First-principles data

1. Co2AlSi (Fm-3m): r²SCAN formation energy -0.52 eV per atom
2. tetragonal ordered BaMg0.5Zn0.5Bi2 (I-4m2): r2SCAN+rVV10 formation energy -0.72 eV per atom
3. C13H12Cl2O5 (P21): r2SCAN+rVV10 formation energy -0.36 eV per atom
4. triclinic UTe4Br5 (P-1): r2SCAN+rVV10 formation energy -0.86 eV per atom
5. YZnGa2Al (I-4m2): r²SCAN formation energy -0.48 eV per atom
6. orthorhombic CrAlSe3 (Pnma): r²SCAN formation energy -0.95 eV per atom
7. orthorhombic RbF·H2O (Pnma): r²SCAN formation energy -1.80 eV per atom
8. tetragonal ordered NaI0.2Cl0.8 (I4/m): r2SCAN+rVV10 formation energy -1.98 eV per atom
9. Y2Mg2Fe (I4/mmm): r²SCAN formation energy 0.02 eV per atom
10. Ag2MnV2Te6 (C2/m): r2SCAN+rVV10 formation energy -0.32 eV per atom
11. monoclinic CuCeCaS4 (P2_1/m): r²SCAN formation energy -1.61 eV per atom
12. monoclinic RhMg2GeSi (C2/m): r²SCAN formation energy -0.52 eV per atom